DFT results

Task: estimate the SOGGA result for Ga2Mn2Sc2C [C2/m] (remark: doubtful: it includes the strain energy of another functional's geometry).
Answer: energy of formation -0.49 eV/atom

Q: What does r2SCAN meta-GGA give for Bi2HoO4Cl [P4/mmm]?
A: The energy of formation is -2.27 eV/atom.

Q: What does PET-OMat-S (machine-learned potential) give for Al5Ni6Ge [Cmmm]?
A: The energy of formation is -0.56 eV/atom.

Q: What does HSE06 hybrid DFT give for Pb2ScNaO6 [R3]?
A: The energy of formation is -1.68 eV/atom.

Task: estimate the PET-OMat-S (machine-learned potential) result for Sr2GaSiAs [P21/m].
Answer: energy of formation -0.61 eV/atom

Task: estimate the DFT-LDA result for Zn4NiCuGa2 [P4/mmm] (remark: doubtful: it includes the strain energy of another functional's geometry).
Answer: energy of formation -0.02 eV/atom

Q: What does PBEsol+SOC give for ThSi2-type yttrium disilicide (remark: doubtful: it includes the strain energy of another functional's geometry)?
A: The energy of formation is -0.63 eV/atom.

Task: estimate the PBEsol+D3(BJ) result for Bi3AsS2Te4 [R3m] (remark: doubtful: it includes the strain energy of another functional's geometry).
Answer: energy of formation -0.24 eV/atom

Q: What does GAM give for BiAuOS [Cmme]?
A: The energy of formation is -0.51 eV/atom.

Q: What does SevenNet-l3i5 (machine-learned potential) give for Cu7Co [P-6m2]?
A: The energy of formation is 0.05 eV/atom.

Task: estimate the vdW-DF-C09 result for ordered Hf0.25Zr0.75P [P-3m1] (ordered P-3m1 structure with 5% unlike-atom pairs) (remark: doubtful: it includes the strain energy of another functional's geometry).
Answer: energy of formation -1.47 eV/atom

Q: What does DFT-LDA give for ZnIr3V2 [P4/mmm] (remark: doubtful: it includes the strain energy of another functional's geometry)?
A: The energy of formation is -0.46 eV/atom.

Q: What does SevenNet-l3i5 (machine-learned potential) give for AuAcTeO6 [P312]?
A: The energy of formation is -1.41 eV/atom.

Q: What does MACE-MPA-0 (machine-learned potential) give for Au4Lu [C2/m]?
A: The energy of formation is -0.58 eV/atom.

Q: What does GAM give for Rh3Pt2Co2 [R3m] (remark: doubtful: it includes the strain energy of another functional's geometry)?
A: The energy of formation is 0.05 eV/atom.

Q: What does HSE06 hybrid DFT give for Hg4AuAgZr2 [Amm2]?
A: The energy of formation is -0.18 eV/atom.

Q: What does vdW-DF-cx give for rock-salt MgS [Fm-3m] (remark: doubtful: it includes the strain energy of another functional's geometry)?
A: The energy of formation is -1.62 eV/atom.
Experiment gives it a formation enthalpy of -348 kJ/mol (niningerite, 298.15 K).

Task: estimate the DFT-LDA result for Co5Pt6 [Immm] (remark: doubtful: it includes the strain energy of another functional's geometry).
Answer: energy of formation 0.09 eV/atom

Q: What does DFT (PBEsol) give for Pb3Ge7 [I-4m2]?
A: The energy of formation is 0.18 eV/atom.

Q: What does SevenNet-l3i5 (machine-learned potential) give for Co4W [I4/m]?
A: The energy of formation is -0.08 eV/atom.

Q: What does r2SCAN meta-GGA give for Lu3O4Br [P4/mmm]?
A: The energy of formation is -3.46 eV/atom.

Q: What does HSE06 hybrid DFT give for silver indium selenide [R-3m]?
A: The energy of formation is -0.44 eV/atom.
In experiments on AgInSe2 (I-42d), the formation enthalpy is -241.8 kJ/mol, or -0.6265 eV/atom.

Q: What does DFT-LDA give for Ag2SrTe2 [P-3m1] (remark: doubtful: it includes the strain energy of another functional's geometry)?
A: The energy of formation is -0.66 eV/atom.

Q: What does MACE-MPA-0 (machine-learned potential) give for Ti3N2O [C2/m]?
A: The energy of formation is -2.07 eV/atom.